When Tl2SeO3 in P-3m1 is calculated with DFT (r2SCAN), the net magnetization is 0.00 Bohr magnetons per atom.
We ran DFT (r2SCAN) on Eu2RhSi3 in Pmm2 and found that its bulk elastic modulus is 78 GPa.
We ran r²SCAN+rVV10 on KMn2P2 in I4/mmm and found that its net magnetization is 0.00 Bohr magnetons per atom.
When CuCr2O7 in C2/c is calculated with DFT (PBE), the density is 2.25 g/cm3, the energy relative to the most stable decomposition products is -1 meV per atom and the energy of cohesion is 4.83 eV atom⁻¹.
We ran r²SCAN linear response, mean field on Fe8N in I4/mmm (transition: Curie) and found that its linear-response mean-field estimate of the Curie point is 2304 K.
When Ni2PbSb in P-6m2 is calculated with DFT (r2SCAN), the V/N is 17.9 Å3/atom.
We ran HSEsol on CsAgCl3 in I4/mmm and found that its calculated Eg (direct) is 0.41 eV, its density is 4.15 g/cm3 and its energy relative to the most stable decomposition products is -39 meV per atom.
We ran r²SCAN+rVV10 on NaNiF4 in P2_1/c and found that its enthalpy of formation is -2.38 eV atom⁻¹.